Computed values

[PBE0-D3(BJ)//ωB97X-D3(BJ)] gaseous Al(iPr)Cl, name: chloro(isopropyl)aluminium (remark: not checked against measurements): IE_v = 7.54 eV, VEA = 1.07 eV, adiabatic electron affinity (EA_a) = 1.45 eV, anion VDE = 1.74 eV
[CCSD(T)//ωB97X-D3(BJ)] gaseous Ru(CO)2, name: dicarbonylruthenium (remark: not checked against measurements): IE_v = 7.74 eV, adiabatic ionization energy = 7.63 eV, VEA = 1.02 eV, adiabatic electron affinity (EA_a) = 1.32 eV, anion VDE = 2.13 eV
[PBE0-D3(BJ)//ωB97X-D3(BJ)] gaseous SiMe3(tBu), name: (tert-butyl)trimethylsilane (remark: not checked against measurements): IE_v = 9.03 eV, adiabatic ionization energy = 8.06 eV
[PBE0-D3(BJ)//ωB97X-D3(BJ)] gaseous LaBr2, name: lanthanum dibromide: IE_v = 6.02 eV
[CCSD(T)//ωB97X-D3(BJ)] gaseous MoMeF2, name: difluoro(methyl)molybdenum (remark: not checked against measurements): IE_v = 8.85 eV, adiabatic ionization energy = 8.48 eV, VEA = 0.78 eV, adiabatic electron affinity (EA_a) = 1.11 eV, anion VDE = 1.91 eV
[B2GP-PLYP-D3(BJ)//ωB97X-D3(BJ)] gaseous RuEt(CO)2, name: dicarbonyl(ethyl)ruthenium (remark: not checked against measurements): IE_v = 8.60 eV, adiabatic ionization energy = 7.01 eV, VEA = 1.96 eV, adiabatic electron affinity (EA_a) = 2.15 eV, anion VDE = 2.27 eV
[PBE0-D3(BJ)//ωB97X-D3(BJ)] gaseous InCl2(StBu), name: (tert-butanethiolato)dichloroindium (remark: not checked against measurements): IE_v = 9.26 eV, adiabatic ionization energy = 8.79 eV, VEA = 0.66 eV, adiabatic electron affinity (EA_a) = 1.93 eV, anion VDE = 3.01 eV
[CCSD(T)//ωB97X-D3(BJ)] gaseous AlCl(NHMe), name: chloro(methylamido)aluminium (remark: not checked against measurements): IE_v = 8.16 eV, adiabatic ionization energy = 7.19 eV, VEA = 1.28 eV, adiabatic electron affinity (EA_a) = 1.75 eV, anion VDE = 2.22 eV
[r²SCAN-D4//ωB97X-D3(BJ)] gaseous LaH3, name: lanthanum trihydride (remark: not checked against measurements): IE_v = 8.60 eV, adiabatic ionisation energy to the rearranged cation = 6.47 eV, VEA = 0.85 eV, adiabatic electron affinity (EA_a) = 0.91 eV, anion VDE = 0.99 eV
[B2GP-PLYP-D3(BJ)//ωB97X-D3(BJ)] gaseous Se(NH2)(OiPr), name: amido(isopropoxo)selenium (remark: not checked against measurements): IE_v = 8.55 eV, adiabatic electron affinity (EA_a) = 0.35 eV, anion VDE = 2.05 eV
[CCSD(T)//ωB97X-D3(BJ)] gaseous HO2, name: hydroperoxyl radical (remark: not checked against measurements): IE_v = 11.50 eV, VEA = 0.45 eV, anion VDE = 1.33 eV
[B2GP-PLYP-D3(BJ)//ωB97X-D3(BJ)] gaseous BCl2, name: boron dichloride (remark: not checked against measurements): IE_v = 8.77 eV, VEA = 0.60 eV, adiabatic electron affinity (EA_a) = 1.23 eV, anion VDE = 2.04 eV
[ωB97M-V//ωB97X-D3(BJ)] gaseous Sn(tBu), name: (tert-butyl)tin (remark: not checked against measurements): IE_v = 6.56 eV, adiabatic ionization energy = 6.48 eV, VEA = 0.89 eV, adiabatic electron affinity (EA_a) = 1.00 eV, anion VDE = 1.02 eV
[PBE0-D3(BJ)//ωB97X-D3(BJ)] gaseous ZnMe(OCH2CF3), name: methyl(2,2,2-trifluoroethoxo)zinc (remark: not checked against measurements): IE_v = 9.93 eV, adiabatic ionization energy = 9.51 eV, adiabatic electron affinity (EA_a) = 0.22 eV, anion VDE = 1.26 eV
[ωB97M-V//ωB97X-D3(BJ)] gaseous SiHBrI, name: bromoiodosilyl radical (remark: not checked against measurements): IE_v = 8.35 eV, VEA = 1.85 eV, adiabatic electron affinity (EA_a) = 2.77 eV, anion VDE = 3.35 eV
[r²SCAN-D4//ωB97X-D3(BJ)] gaseous Ni(C2H4)(CO)2, name: dicarbonyl(ethylene)nickel (remark: not checked against measurements; the double hybrid and the other functionals disagree): IE_v = 8.51 eV, adiabatic ionization energy = 8.36 eV